Hf3Ge2 contact to CdSe(000-1) | r2SCAN meta-GGA | interfacial energy: 0.06 J m⁻²
amorphous Sc0.9Ba0.1O1.45 on 4H-SiC | dielectric-dependent PBE0 (remark: a learned potential made the glass) | calculated E_g (insulator): 5.878 eV